Q: What does HSE06 on r²SCAN geometries give for an O atom (bonded to 1 In, 1 Ga and 1 Zn; 2.96 Å from the defect) at an O vacancy (charge 0; the missing O was bonded to 2 In, 1 Ga and 1 Zn; nearest metals Ga at 1.4 Å, Zn at 1.6 Å, In at 2.5 Å, In at 2.9 Å and Ga at 3.1 Å) in low-density a-InGaZnO$_{4}$ model with ρ = 5.53 g·cm⁻³ (remark: such values missed their lab check; a learned potential made the glass)?
A: The C_Q(¹⁷O) is 5.83 MHz.